Crystal  Case  Functional  Remark  Result
the reaction HCOOH* → CHOH* + O* on Ru(10-15) precovered with 1.8 acac per nm²  1.69 nm² cell, acac: acetylacetonate  rev-vdW-DF2  this method missed its lab check on clean surfaces' barriers; the barrier may be far too high, as the path may not begin at the reactant's lowest pose; the barrier may be too low, as DFT didn't follow the whole path  activation barrier relative to the adsorbed reactant 0.81 eV; activation energy of the reverse reaction from the separately adsorbed products 1.46 eV
the reaction cyclo[C(O)CCHCHCCCH2CH2]* → CHCHCC(O)CH2CH2CC* on Ir(100)  -  RPBE//rev-vdW-DF2  -  activation barrier relative to the adsorbed reactant 0.88 eV